hydroxylated monoclinic ZrO2(001), with 7.5 bridging OH per nm², after adsorbing 7.5 HCl per nm², removal of one surface atom as H2O(g), 1.07 nm² cell
functional: RPBE//r²SCAN+rVV10
remark: not checked against measurements; a rebuilt layer, which a real surface needn't reach; an upper bound
ΔE_removal at the most favorable site found, with any ligands drawn from the surface: 0.76 eV

a parallel bilayer of CdI2-type ZnBr2 on PtSe2 in AbC BcA stacking, sites lettered from the bottom, anions in capitals, strained to a common lattice
functional: r²SCAN+rVV10
remark: not checked against measurements
E_rel (reference: AbC AbC stacking): -4.49 meV per unit cell
van der Waals gap (distance between facing atomic planes): 3.236 Å
out-of-plane potential difference (top minus bottom, in vacuum): 153.3 mV
interlayer shear frequency ω_S in the rigid-layer model: 13.9 cm^-1
wavenumber of the rigid-layer breathing mode: 26.7 cm^-1
interlayer charge transfer (electrons moved from the lower to the upper layer): -3.97 ×10¹² cm⁻²